{"compound": "beta-N₄Si₃", "system": "Ge dopant on a N site, charge -2, spin 1/2, on the N site with 3 Si at a mean 1.74 Å, about Cs symmetry, nucleus: N with 3 Si at 1.72 to 1.76 Å, 3.09 Å from the atom with the most spin", "method": "HSE06 hybrid DFT", "remark": "this charge is never the stable one", "l = 1 component of the spin population in the atom's PAW sphere [electrons]": 0.019}
{"compound": "HfZrO₄ (hafnium zirconium oxide)", "space_group": "Pc, monoclinic", "system": "O–O defect pair (Oᵢ–Oᵢ), polar orthorhombic phase, Hf and Zr in alternate (001) planes, charge -1, spin 1/2, about C1 symmetry, nucleus: O with 1 O at 2.01 Å, 2 Hf at 2.06 to 2.46 Å and 1 Zr at 2.10 Å, part of the defect and with the most spin", "method": "HSE06 hybrid DFT", "remark": "this charge is never the stable one", "l = 1 component of the spin population in the atom's PAW sphere [electrons]": 0.477}
{"compound": "monoclinic HfO₂", "system": "Cr dopant on a Hf site, charge +1, spin 1/2, about C1 symmetry, nucleus: O with 1 Cr at 1.77 Å and 2 Hf at 2.15 to 2.19 Å, 1.77 Å from the atom with the most spin", "method": "HSE06 hybrid DFT", "l = 1 component of the spin population in the atom's PAW sphere [electrons]": -0.001}
{"compound": "monoclinic O₂Zr", "system": "oxygen divacancy (V_O–V_O), charge +1, spin 1/2, on the O site with 4 Zr at a mean 2.21 Å and the O site with 3 Zr at a mean 2.09 Å, about C1 symmetry, nucleus: O with 4 Zr at 2.14 to 2.30 Å, 6.09 Å from the atom with the most spin", "method": "HSE06 hybrid DFT", "l = 1 component of the spin population in the atom's PAW sphere [electrons]": 0.006}
{"compound": "β-Ga2O3", "space_group": "C2/m", "system": "interstitial O, charge -1, spin 1/2, about Ci symmetry, nucleus: O with 2 Ga at 2.00 Å and 2 O at 2.13 Å, part of the defect and with the most spin", "method": "HSE06 hybrid DFT", "remark": "this charge is never the stable one", "l = 1 component of the spin population in the atom's PAW sphere [electrons]": 0.614}
{"compound": "alpha-quartz SiO2", "space_group": "P3221", "system": "interstitial Si, charge +3, spin 1/2, about C1 symmetry, nucleus: O with 3 Si at 1.71 to 1.77 Å, 1.77 Å from the atom with the most spin", "method": "HSE06 hybrid DFT", "remark": "this charge is never the stable one", "l = 1 component of the spin population in the atom's PAW sphere [electrons]": 0.045}
{"compound": "wurtzite OZn", "space_group": "P6₃mc, hexagonal", "system": "In–vacancy defect pair (In_Zn–V_Zn), charge +1, spin 1, about Cs symmetry, nucleus: O with 3 Zn at 1.91 to 1.94 Å, 3.56 Å from the atom with the most spin", "method": "HSE06 hybrid DFT", "l = 1 component of the spin population in the atom's PAW sphere [electrons]": 0.021}
{"compound": "sapphire (Al₂O₃)", "system": "N dopant on an O site, charge 0, spin 1/2, about C2 symmetry, nucleus: O with 4 Al at 1.86 to 2.02 Å, 2.69 Å from the atom with the most spin, mean of 2 alike", "method": "HSE06 hybrid DFT", "l = 1 component of the spin population in the atom's PAW sphere [electrons]": 0.031}